Within PBEsol, Zr substituting for Ta in TaAl2 in Pnma (1 in 8) is found to have a mean density of states in a window of roughly ±0.4 eV centred on EF of 0.391 states/eV per atom. Within PBEsol, VIrCo in P6_3/mmc is found to have a mean density of states in a window of roughly ±0.4 eV centred on EF of 0.744 states/eV per atom. Within HSE06, Cr_{Au} in Au in Im-3m (with 12.5% chromium) is found to have a mean density of states in a window of roughly ±0.4 eV centred on EF of 0.264 states/eV per atom, a spin polarization ratio near the Fermi energy of 14.22 %, a cell spin magnetic moment of 4.425 μ_B and a maximum local spin moment of 4.185 μ_B. A neutral Ta-on-V antisite in V2TaNbO8 in Immm (36-atom cell) was studied in r2SCAN+D3(BJ), where its mean density of states in a window of roughly ±0.4 eV centred on EF equals 0.264 states/eV per atom, its spin polarization ratio near the Fermi energy equals 81.50 %, its cell spin magnetic moment equals 11.98 μ_B and its maximum local spin moment equals 1.815 μ_B. Zr_{Ti} (14-fold site) in omega-Ti (substitution level 1/36) was studied in HSE06, where its mean density of states in a window of roughly ±0.4 eV centred on EF equals 0.648 states/eV per atom. Br_{Se} in a sheet of Zr2VSe6 (substitution level 1/24) was studied in HSE06 (remark: doubtful: the run may have ended in a false, metastable or unconverged electronic or spin state), where its mean density of states in a window of roughly ±0.4 eV centred on EF equals 0.147 states/eV per atom, its spin polarization ratio near the Fermi energy equals 32.13 %, its cell spin magnetic moment equals 5.64 μ_B and its maximum local spin moment equals 1.784 μ_B. Ge_{Al} in ordered W1.5Mo1.5Al in R32 (substitution level 1/8) was studied in HSE06, where its mean density of states in a window of roughly ±0.4 eV centred on EF equals 0.348 states/eV per atom. Within PBEsol, Ru6Ge2Si in P-62m is found to have a mean density of states in a window of roughly ±0.4 eV centred on EF of 1.181 states/eV per atom. A neutral Mg vacancy in MgYSn2 in I-42m (32-atom cell) was studied in r2SCAN+rVV10, where its mean density of states in a window of roughly ±0.4 eV centred on EF equals 0.327 states/eV per atom. Within HSE06, Au6Sn2Bi in C2/c is found to have a mean density of states in a window of roughly ±0.4 eV centred on EF of 0.318 states/eV per atom. Mn3Al9Ga in C2/m (dopant pair: middle) was studied in HISS, where its mean density of states in a window of roughly ±0.4 eV centred on EF equals 0.301 states/eV per atom, its spin polarization ratio near the Fermi energy equals -2.69 %, its cell spin magnetic moment equals 17.33 μ_B and its maximum local spin moment equals 3.379 μ_B. Within HSE06, Au_{Cu} in TiAgCu4 in F-43m (substitution level 1/16) is found to have a mean density of states in a window of roughly ±0.4 eV centred on EF of 0.448 states/eV per atom.